First-principles data

PBEsol at r2SCAN's lattice predicts that the ($\mathrm{F_{O}}$–$\mathrm{H_{i}}$) defect complex in C-type Sc$_{2}$O$_{3}$ (charge -1, C1 symmetry) has a shortest H–Sc bond length at the defect (80-site supercell, single k-point) of 1.970 Å and a shortest F–Sc bond length at the defect (80-site supercell, single k-point) of 2.181 Å.